Calculated properties

Ir7 Si1 (space group #225) was studied in DFT (r2SCAN), where its wavelength (dip in reflectance) equals 600 nm and its reflectance (dip in reflectance) equals 65 %. Within DFT (r2SCAN), Al1 Co1 Fe1 Ni1 (space group #216) is found to have a wavelength (dip in reflectance) of 530 nm and a reflectance (dip in reflectance) of 47 %.